DFT results

When tetragonal BiPO4 [#141] is calculated with MACE-MPA-0 (machine-learned potential), the formation energy is -2.12 eV/atom. Experiment gives BiPO4 (monoclinic, P21/c) a formation enthalpy of -1173 kJ/mol.